Within DFT-r2SCAN, Ti₂TaZnC in No. 123 is found to have a states at Fermi level with spin-orbit coupling of 0.68 per eV per atom and a cohesive energy with spin-orbit coupling of 5.60 eV/atom.
Nb₅Rh₆Au in No. 71 was studied in DFT-r2SCAN, where its states at Fermi level with spin-orbit coupling equals 0.69 per eV per atom.
Ni₅PtTe₁₂ in No. 12 was studied in r²SCAN+rVV10, where its states at Fermi level with spin-orbit coupling equals 0.46 per eV per atom.
Sc2ZrPtO in P4/mmm was studied in DFT-r2SCAN, where its states at Fermi level with spin-orbit coupling equals 0.75 per eV per atom and its cohesive energy with spin-orbit coupling equals 6.09 eV/atom.
HfCo₄P₂ in No. 136 was studied in DFT-r2SCAN, where its states at Fermi level with spin-orbit coupling equals 0.53 per eV per atom and its cohesive energy with spin-orbit coupling equals 5.12 eV/atom.
Within DFT-r2SCAN, YAg₂Sn in No. 59 is found to have a states at Fermi level with spin-orbit coupling of 0.39 per eV per atom.
RbTl₂UTe₄ in No. 10 was studied in r²SCAN+rVV10, where its states at Fermi level with spin-orbit coupling equals 0.52 per eV per atom.
Within DFT-r2SCAN, Pt₄GeSi₃ in No. 6 is found to have a states at Fermi level with spin-orbit coupling of 0.24 per eV per atom.
Within DFT-r2SCAN, MnPd₅Au₆ in No. 71 is found to have a states at Fermi level with spin-orbit coupling of 0.34 per eV per atom.
Within r²SCAN+rVV10, La2Ru2I in P63/mmc is found to have a states at Fermi level with spin-orbit coupling of 0.34 per eV per atom.
Within DFT-r2SCAN, Mg₂Rh₄InSn in No. 123 is found to have a states at Fermi level with spin-orbit coupling of 0.18 per eV per atom.
Within DFT-r2SCAN, Sc₄NiAu₂Zn in No. 166 is found to have a states at Fermi level with spin-orbit coupling of 0.56 per eV per atom.
Sc₈AuGa₂ in No. 12 was studied in DFT-r2SCAN, where its states at Fermi level with spin-orbit coupling equals 0.73 per eV per atom.
Os3AlSi2 in P4/mmm was studied in DFT-r2SCAN, where its states at Fermi level with spin-orbit coupling equals 0.39 per eV per atom and its cohesive energy with spin-orbit coupling equals 6.45 eV/atom.
ScTaN2 in R3m was studied in DFT-r2SCAN, where its states at Fermi level with spin-orbit coupling equals 0.002 per eV per atom and its cohesive energy with spin-orbit coupling equals 7.03 eV/atom.
Within r²SCAN+U, Ac₃Zn₂MnO₉ in No. 164 is found to have a states at Fermi level with spin-orbit coupling of 0.10 per eV per atom.